Calculated properties

(001) BaCaSi surface (Pnma, #62) by DFT-r2SCAN → surface formation energy 0.62 J m-2